Simulation summary

[scalar-relativistic r2SCAN] Rh–Hg pair (neutral atoms, isolated), spin-polarized (unrestricted), lowest state found: net number of unpaired spins at a separation of 0.4 Å = 3, net number of unpaired spins at a separation of 0.5 Å = 1, net number of unpaired spins at a separation of 0.6 Å = 1, net number of unpaired spins at a separation of 0.7 Å = 1, net number of unpaired spins at a separation of 0.8 Å = 1, net number of unpaired spins at a separation of 0.9 Å = 1
[transition-state theory on optB88-vdW//r2SCAN+rVV10] bare Cu(111), reaction Ru(dmbd)(CO)3 → Ru(dmbd)(CO)2* + CO* (Ru(dmbd)(CO)3 = tricarbonyl(2,3-dimethylbutadiene)ruthenium) at a full inhibitor layer of butylphosphonic acid (bound by BuPO3H2 → PC4H10O3* + ½ H2; 5.4 per nm²), 1.48 nm² cell, gas at 10 Pa (remark: not checked against measurements; a surface atom is drawn up, over an unknown barrier; from a constrained structure, not a true saddle; the final products' energy is unknown; the inhibitors move aside, over an unknown barrier; with estimated vibrations): log10 of the net turnover frequency in s⁻¹ at 150 °C, neglecting competing reactions = -40.9, log10 of the net turnover frequency in s⁻¹ at 250 °C, neglecting competing reactions = -33.8, log10 of the net turnover frequency in s⁻¹ at 350 °C, neglecting competing reactions = -28.9
[PBE0-D3(BJ)/SMD//B3LYP-D4] Ge-Ge bond cleavage by HF in the germanium cluster model GeH2(GeH3)-GeH3 in water, direct reaction in 1 M etchant without forming an adduct, 3 extra explicit solvent waters (remark: this method missed its lab check; ωB97M-V's barriers for Ge and SiGe are far above those from measured etch rates): maximum Gibbs energy rise from the reactants or any minimum to a later transition state at 25 °C = 163.4 kJ/mol, log10 of the per-bond transition state theory rate in s⁻¹ at 25 °C in 1 M etchant = -15.8
[DFT-LDA] Ga-doped wurtzite Al0.75Sc0.25N with Ga on 25% of cation sites, zero external stress, single Al24Sc12Ga12N48 SQS cell, concerted ferroelectric switching via layered hexagonal geometry (remark: not checked against measurements): ΔEsw (switching barrier) = 149.0 meV per formula unit, energy of the switched state relative to the initial state, with the dopant sites unchanged = 3.1 meV per formula unit
[LAK on r2SCAN geometries] In-Ga-Zn oxide (amorphous, 2:1:1 metal atomic ratio), In atom (bonded to 4 O at 2.06 to 2.24 Å), quenched structure 2, no defects (remark: such values missed their lab check, which had only other elements; a learned potential made the glass): ¹¹⁵In quadrupolar coupling constant C_Q = 305 MHz
[RPBE ΔSCF on r2SCAN+rVV10 geometries] Mo(110), with half a layer of O in threefold hollows (2×1), C atom (in CH3AlCl; bonded to 3 H and Al) of reacted AlMe2Cl (split into CH3AlCl (on Mo and O) and CH3 (on Mo)), coverage 0.89 per nm² (remark: its lab check passed, but had no case like this; other products may be lower; the hole is probably overscreened in this small cell): C 1s core-level binding energy relative to EF (calibrated against one experimental peak) = 284.18 eV
[r2SCAN+rVV10] wurtzite GaN with Mg on 12.5% of the cation sites and Mo on 4.17% of the cation sites, stress-free, one quasi-random Ga40Mg6Mo2N48 cell: mean net Bader charge of Ga = 1.66 e, mean net Bader charge of Mg = 1.70 e, mean net Bader charge of Mo = 2.26 e, mean net Bader charge of N = -1.69 e
[PBEsol (partly with r2SCAN force constants) + T-matrix and Boltzmann transport] c-boron nitride, phosphorus interstitial defect, defect charge +3, conc. 1E20 cm-3, temp. 300 K, relaxation-time approx., w/o free-carrier scattering (remark: the same calculation in r2SCAN missed its lab check on dopants that give free carriers; the defect's scattering is probably a little low; from a small supercell, whose images affect the defect strongly): cut-off frequency below which phonon modes account for 50% of the lattice heat conduction = 5.0 THz, phonon mean free path at 50% cumulative thermal conductivity = 770 nm
[LAK on r2SCAN geometries] amorphous InGaZnO4 of low density (4.75 g/cm³), In atom (with a share of the trapped electrons; neighbours O at 2.15, 2.22 and 2.36 Å; nearest metal Zn at 2.72 Å; 3.9 Å from the defect) at interstitial H (charge -1; as a hydroxyl; nearest metals Zn at 2.5 Å, Zn at 2.5 Å, Zn at 3.2 Å, Ga at 3.6 Å and In at 3.6 Å) (remark: such values missed their lab check, which had only other elements; a learned potential made the glass; metals trap two of the electrons, and in HSE06 such forms are almost never as stable as charge +1): ¹¹⁵In quadrupolar coupling constant C_Q = -358 MHz, EFG asymmetry parameter η = 0.50
[r2SCAN meta-GGA] P21/c monoclinic phase of Hf0.5Zr0.5O2 with Y dopants at 6.25% of cation sites and charge-neutralizing O vacancies at 1.56% of sites, epitaxial constraint: polar phase (111), biaxial strain +2%, orientation of lowest energy for this phase, 1 SQS, Hf15Zr15Y2O63 (remark: not checked against measurements): ⟨ε^S⟩, static relative permittivity = 19.6, static permittivity normal to the film at fixed strain, with its long axis at about 55° to the film's normal, its twofold axis at about 55° to the film's normal and the normal within its obtuse angle = 20.1, ε∞ (mean) = 4.75, lowest principal static dielectric constant at constant strain = 16.6, middle eigenvalue of the static dielectric tensor at fixed strain = 20.8, maximum principal value of the clamped static dielectric tensor (constant strain) = 21.4
[r2SCAN on r2SCAN+rVV10 geometries] normal-density SiO2 continuous random network generated by bond switching, one He atom, passing through a ring of 7 Si and 7 O at one periodic cell's bottleneck, centred 2.44 Å from the nearest atom of the undisturbed structure, closest contact 2.47 Å between He of the gas and O of the glass (remark: the same calculation in r2SCAN+rVV10 missed its lab check on average over such films; the glass is a bond-switching model): ETS − E_gas for permeation (TS: highest point of the easiest path through the glass, gas: free-gas reference state) = 0.12 eV, energy barrier for diffusion along the easiest path through the glass (highest point minus lowest-energy site) = 0.13 eV
[r2SCAN meta-GGA] β-Si3N4 (P63/m), C on Si's site: number of unpaired spins in charge state +1 = 1, number of unpaired spins in charge state 0 = 0.0, number of unpaired spins in charge state -1 = 1, number of unpaired spins in charge state -2 = 0.0, μ_C in the PAW sphere at defect charge state q = -1 = 0.46 Bohr magnetons